Simulation summary

monoclinic RbK2Pb2F7 [No. 12] | DFT-r2SCAN | conduction-band effective mass at 4° from the c axis 0.57 m_0 | electron m* (∥ b) 0.95 m_0 | mn* at 4° to the bc-plane normal 1.0 m_0
AgH2Cl4 [P-1] | r2SCAN+rVV10 | effective mass of electrons at an angle of 5° to the crystallographic a axis 4.3 m_0 | electron effective mass at 4° from [01−1] 5.4 m_0
monoclinic SrSn3S4 [No. 6] | r2SCAN+rVV10 | electron m* (∥ b) 0.26 m_0 | electron effective mass at 8° from [101] 0.28 m_0 | electron effective mass at 10° from [10−1] 0.57 m_0
orthorhombic KPb2F5 [No. 63] | DFT-r2SCAN | electron m* (∥ a) 0.57 m_0 | electron m* (∥ b) 1.5 m_0 | electron mass parallel to the c-axis 3.0 m_0
monoclinic Rb2HgO [No. 8] | r2SCAN+rVV10 | electron m* (∥ a) 0.46 m_0 | electron m* (∥ b) 1.3 m_0 | out-of-plane (⊥ ab) electron effective mass m* 16 m_0
Cs2MgSiS4 [Fddd] | r2SCAN+rVV10 | electron m* (∥ a) 0.32 m_0 | electron m* (∥ b) 0.35 m_0 | electron mass parallel to the c-axis 0.44 m_0
trigonal Cs2CeYSe4 [No. 164] | r2SCAN+rVV10 | electron effective mass in the ab plane 0.83 m_0 | electron mass parallel to the c-axis 0.74 m_0
orthorhombic La2GdSbO7 [No. 74] | DFT-r2SCAN | electron mass parallel to the c-axis 0.52 m_0 | electron m* (∥ b) 0.53 m_0 | electron m* (∥ a) 0.65 m_0
monoclinic C14H10Cl2Cu2N4 [No. 14] | r2SCAN+rVV10 | electron effective mass me* at 6° from the (001) normal 0.94 m_0 | effective mass of electrons at an angle of 6° to the crystallographic a axis 3.1 m_0 | electron m* (∥ b) 11 m_0
alpha-iron(II) sulfate | r2SCAN+U | electron mass parallel to the c-axis 6.8 m_0 | electron m* (∥ a) 14 m_0
monoclinic Na3BN2 [No. 14] | DFT-r2SCAN | conduction-band effective mass at 7° from the c axis 0.40 m_0 | electron m* (∥ b) 0.48 m_0 | mn* at 7° to the bc-plane normal 0.52 m_0
ZnSnP14 [Pnma] | DFT-r2SCAN | electron m* (∥ b) 0.56 m_0 | electron mass parallel to the c-axis 1.6 m_0 | electron m* (∥ a) 3.0 m_0
CoCrS3 [P21/m] | DFT-r2SCAN | electron effective mass along [101] 0.54 m_0 | electron m* (∥ b) 0.70 m_0 | electron effective mass at 21° from [10−1] 3.2 m_0
rhombohedral Sm3DyO6 [No. 148] | DFT-r2SCAN | electron effective mass in the ab plane 0.50 m_0 | electron mass parallel to the c-axis 0.43 m_0
Sr(HF2)F [P21/c] | DFT-r2SCAN | mn* at 4° to the bc-plane normal 0.54 m_0 | electron m* (∥ b) 0.59 m_0 | conduction-band effective mass at 4° from the c axis 0.60 m_0
orthorhombic ferrous fluoride [No. 61] | r2SCAN+U | electron mass parallel to the c-axis 0.52 m_0 | electron m* (∥ b) 0.54 m_0 | electron m* (∥ a) 0.61 m_0
tetragonal PrZnSbO [No. 129] | DFT-r2SCAN | electron effective mass in the ab plane 0.13 m_0 | electron mass parallel to the c-axis 2.1 m_0
Ho3(SeO3)4F [P63mc] | DFT-r2SCAN | electron effective mass in the ab plane 20 m_0 | electron mass parallel to the c-axis 4.7 m_0
rhombohedral perovskite lanthanum gallate | DFT-r2SCAN | electron effective mass in the ab plane 0.57 m_0 | electron mass parallel to the c-axis 0.38 m_0
hexagonal molybdenum ditelluride | r2SCAN+rVV10 | electron effective mass in the ab plane 0.57 m_0 | electron mass parallel to the c-axis 0.54 m_0
tetragonal Ag2MnSnS4 [No. 121] | DFT-r2SCAN | electron effective mass in the ab plane 0.24 m_0 | electron mass parallel to the c-axis 0.31 m_0
rhombohedral Fr2KGa3F12 [No. 166] | DFT-r2SCAN | electron effective mass in the ab plane 0.47 m_0 | electron mass parallel to the c-axis 0.53 m_0
triclinic sodium bichromate [No. 2] | DFT-r2SCAN | electron effective mass at 20° from [1−10] 13 m_0 | electron effective mass at 16° from [110] 39 m_0 | conduction-band effective mass at 12° from the c axis 42 m_0
orthorhombic KIn(SeO3)2 [No. 62] | DFT-r2SCAN | electron m* (∥ b) 0.49 m_0 | electron mass parallel to the c-axis 0.80 m_0 | electron m* (∥ a) 3.1 m_0
monoclinic CaCl2F2 [No. 12] | r2SCAN+rVV10 | electron effective mass at 10° from [101] 1.3 m_0 | electron m* (∥ b) 4.4 m_0 | effective mass of electrons at an angle of 23° to the crystallographic a axis 12 m_0
rhombohedral MnOF [No. 166] | r2SCAN+U | electron effective mass in the ab plane 0.60 m_0 | electron mass parallel to the c-axis 26 m_0
monoclinic (NH4)2MoCl6 [No. 12] | r2SCAN+U+rVV10 | electron m* (∥ b) 1.1 m_0 | electron mass parallel to the c-axis 1.1 m_0
monoclinic Cs2Pd(SeO3)2 [No. 12] | DFT-r2SCAN | electron mass parallel to the c-axis 0.61 m_0 | electron m* (∥ b) 1.9 m_0 | electron effective mass perpendicular to the bc plane 29 m_0
monoclinic In(SO4)(OH) [No. 15] | DFT-r2SCAN | conduction-band effective mass at 19° from the c axis 0.41 m_0 | mn* at 19° to the bc-plane normal 0.44 m_0 | electron m* (∥ b) 0.57 m_0
CdMnCl6 [R-3m] | r2SCAN+U+rVV10 | electron effective mass in the ab plane 5.1 m_0 | electron mass parallel to the c-axis 27 m_0
trigonal CaCu2F9 [No. 150] | DFT-r2SCAN | electron effective mass in the ab plane 20 m_0
triclinic Li2TlMnCl6 [No. 2] | r2SCAN+U+rVV10 | electron effective mass at 17° from the b axis 0.99 m_0 | electron effective mass at 18° from [10−1] 1.6 m_0 | electron effective mass at 13° from [1−11] 8.5 m_0